First-principles data

Calculations on CuIn2GeO6 (No. 187) with DFT (r2SCAN) yield a volume of 11.7 A^3/atom.